Task: estimate the optPBE-vdW result for V_Zr[0] (next to 6 N) in Zr4NbCN4 (space group R-3m) (30-atom cell, from the pure elements) (remark: doubtful: it includes the strain energy of another functional's geometry).
Answer: formation enthalpy 2.79 eV

Q: What does MS-PBEl give for O_i[0] in IrGaO4 (space group I4_1md) (24-atom cell)?
A: The N(E) within ~0.4 eV of E_F is 0.423 states/eV per atom.

Task: estimate the r2SCAN+SOC result for a neutral N interstitial in Ta4Al3 (space group P6/mmm) (28-atom cell).
Answer: N(E) within ~0.4 eV of E_F 0.615 states/eV per atom

Q: What does hybrid DFT (HSE06) give for Pb_Ag (site 1 of 3) in Sr2Ag4SnGe3 (space group C222) (1 in 12) (remark: doubtful)?
A: The ΔE_sub is -0.09 eV.